{"compound": "ordered Cd0.2Zn0.8S0.6Te0.4", "space_group": "R3m, No. 160", "system": "at 2 GPa", "method": "MACE-MPA-0 (machine-learned potential)", "lowest ω_opt(Γ) (< 0 if imaginary) [cm⁻¹]": 23.97}